Calculated properties

ωB97M-V//r2SCAN+rVV10 run on 5-fold site of α-AlF3(01-12), reaction Al* + F* + SiH4(g) → AlH* + SiH3F(g) at a top Al atom (originally bonded to 5 F), cell area 1.92 nm² (remark: not checked against measurements; a state may be metastable) finished: ΔE_rxn for the ligand-uptake step = 1.18 eV
ωB97M-V//r2SCAN+rVV10 run on fluorinated α-Al2O3(0001) with 15.3 F/nm², reaction Al(OCH3)* + F* + Si(CH3)3(OCH3)(g) → Al(OCH3)2* + SiF(CH3)3(g) at a top Al atom (originally bonded to 3 O and 3 F), cell area 1.37 nm² (remark: not checked against measurements; a state may be metastable) finished: ΔE_rxn for the ligand-uptake step = -0.30 eV
HSE06-D3(BJ)//r2SCAN+rVV10 run on m-HfO2(-111) chlorinated to 9.2 Cl per nm², reaction Hf* + Cl* + C2H6(g) → Hf(C2H5)* + HCl(g) at a top Hf atom (originally bonded to 4 O and 3 Cl), cell area 1.31 nm² (remark: not checked against measurements; includes the strain of a crowded layer; may include a rearrangement of the surface) finished: ΔE_rxn for the ligand-uptake step = 2.04 eV